GGA-PBEsol run on La3Cu4P4 (Immm), neutral Cu vacancy (4-fold site), 33-atom simulation cell finished: density of states within about 0.4 eV of the Fermi level = 0.392 states/eV per atom
HSE run on CuAg3O4 (Fmmm) (remark: doubtful: it relaxed to a cell whose proportions differ from the given one's by over 8%) finished: computed band gap = 0.4 eV
r²SCAN run on Na2BaSiSe4 (I-42m), (100) surface, 11.1 Å film finished: surface energy = 0.4 J/m²
GGA-PBEsol run on La6PtSe5 (C2/m), Hf substituting for La (site 1 of 2), 1 in 18 finished: substitution energy = 2.3 eV
r2SCAN+rVV10 run on LaBi2AlO6 (R3), neutral Bi vacancy (site 1 of 2), 30-atom host supercell, chemical potentials taken from the elemental phases finished: formation energy = 5.0 eV
PBEsol+D3(BJ) run on BeCdSSe (11-20) surface (P3m1), film thickness 13.3 Å finished: computed band gap = 1.5 eV
AM05 run on AgSnCl3 (R-3) finished: computed smallest direct gap = 2.826 eV
r²SCAN run on Ga2AlN3 (C2221), (110) surface, 8.5 Å film finished: ionization potential = 5.9 eV
r²SCAN run on NbMoCoAl9 (P312), Ag substituting for Al (site 3 of 4), 1 in 27 finished: substitution energy = 1.3 eV
r²SCAN run on CaMg5Se6 (C2/m) finished: hole mass (harmonic mean over directions) = 0.415 m_e
PET-OMat-S (machine-learned potential) run on Hf2NiSi3 (Fmmm) finished: volume = 16 Å³ per atom
r²SCAN run on MnFe3PdNi5 (Pmm2) (remark: doubtful: it relaxed to a cell whose proportions differ from the given one's by over 8%) finished: density of states within about 0.4 eV of the Fermi level = 0.646 states/eV per atom, spin polarisation near the Fermi level = -55.33 %, shear modulus (Hill average) = 70.80 GPa, Young's modulus (Hill average) = 187.3 GPa, highest zone-centre vibration of the computed cell = 284.8 cm⁻¹, largest spin moment on one atom = 3.726 μB
HISS run on CaPd4In2, (100)-cut slab, thickness t ≈ 8 Å (ordered-cell indices), Pb substitution at the outermost In sites finished: computed band gap = 0.0 eV
r²SCAN run on W2Si (I4/mcm), neutral C interstitial, 24-atom simulation cell finished: density of states within about 0.4 eV of the Fermi level = 0.500 states/eV per atom
HSEsol+SOC run on La3B2N4 (Immm), (100) surface, 7.2 Å film (remark: doubtful: it includes the strain energy of another functional's geometry) finished: surface energy = 1.5 J/m²
GGA-PBEsol run on lacunar spinel V4GaSe8 (F-43m), (001) surface, 15.1 Å film finished: density of states within about 0.2 eV of the Fermi level = 0.392 states/eV per atom, spin polarisation near the Fermi level = 9.73 %, largest spin moment on one atom = 1.307 μB
r²SCAN run on Ir3Rh (111) surface (Pm-3m), film thickness 4.4 Å finished: work function = 5.4 eV
HSE run on PtNi8 (100) surface (I4/mmm), film thickness 15.0 Å finished: computed band gap = 0.0 eV
HSE run on Zn2Lu2AlGaSe2Te6 (P1) finished: density = 5.430 g/cm³, mean distance to the nearest neighbour = 2.568 Å, lattice constant a = 7.693 Å, lattice constant b = 7.746 Å, lattice constant c = 8.371 Å, mean distance from Al to its 4 nearest neighbours = 2.575 Å
r²SCAN run on RuIrCu2Al8 (C222), Zn dopant on an Al site (next to 11 Al, 2 Cu, 1 Ir and 1 Ru), substitution level 1/24 finished: density of states within about 0.4 eV of the Fermi level = 0.352 states/eV per atom
GGA-PBEsol run on CsYMnBr6 (P312) finished: shear modulus (Hill average) = 4.99 GPa, Young's modulus (Hill average) = 13.33 GPa, elastic constant C11 = 24.92 GPa, elastic constant C12 = 11.64 GPa, elastic constant C13 = 10.04 GPa, elastic constant C33 = 14.21 GPa
HSE12 run on Ru2CuAl3 (P4/nmm), neutral C interstitial, 24-atom simulation cell finished: density of states within about 0.4 eV of the Fermi level = 0.225 states/eV per atom
r2SCAN+SOC run on HgInCl (I4/mmm), Cd substituting for In, 1 in 10 finished: density of states within about 0.4 eV of the Fermi level = 0.124 states/eV per atom
GGA-PBEsol run on Mn5Al8 (R3m), Si substituting for Al (next to 8 Al and 3 Mn), 1 in 16 finished: density of states within about 0.4 eV of the Fermi level = 0.668 states/eV per atom, spin polarisation near the Fermi level = -7.30 %, net spin moment of the cell = 1.395 μB, largest spin moment on one atom = 0.761 μB
r2SCAN+D3(BJ) run on Ta2NbMoSe8 (P-6m2), vanadium dopant on a Nb site, substitution level 1/4 finished: lattice constant a = 3.410 Å, lattice constant c = 25.91 Å, mean distance from the doped site to its 6 nearest neighbours = 2.538 Å, change in volume per atom = -0.181 %
r2SCAN+rVV10 run on LuCo2Ge2 (I4/mmm) finished: formation energy = -0.5 eV per atom
HSE run on Pb4SnSTe4 (Cm), (010) surface, 9.1 Å film finished: electron affinity = 3.6 eV
HSE run on rutile MoO2 finished: density of states within about 0.4 eV of the Fermi level = 0.099 states/eV per atom, spin polarisation near the Fermi level = 100 %, largest spin moment on one atom = 1.892 μB
PET-OMat-S (machine-learned potential) run on InAl2P2Sb (010) surface (Imm2), film thickness 12.4 Å finished: surface energy = 0.6 J/m²
r²SCAN run on Pb4GeTe5 (110) surface (I4), film thickness 14.2 Å finished: ionization potential = 4.7 eV
DD-PBE0 run on NaO (Cmce), neutral F interstitial, 32-atom simulation cell finished: computed widest gap near the Fermi level = 4.821 eV, computed gap between filled and empty levels = 1.182 eV, net spin moment of the cell = 1 μB, largest spin moment on one atom = 0.167 μB
r²SCAN run on MgHg4Te5 (Cm), Br dopant on a Te site (site 5 of 5), substitution level 1/15 (remark: doubtful) finished: substitution energy = -0.4 eV